Calculated properties

At the HSE level, CaScAuSe<sub>3</sub> (space group P2<sub>1</sub>/m) shows a calculated electronic band gap of 0.19 eV.
According to RPA@r2SCAN, MgCu<sub>2</sub>O<sub>3</sub> (space group Cmmm) has a formation energy of -1.21 eV/atom.
At the PET-MAD-S 1.6+D3(BJ) (machine-learned potential) level, Sc5C3N (space group P63mc) shows a mean atomic volume of 15.4 Å³/atom.
According to SevenNet-0 (machine-learned potential), Y<sub>2</sub>Cu<sub>2</sub>Ga (space group Cmmm) has a lowest zone-centre optic mode frequency (negative when imaginary) of 74.81 cm-1.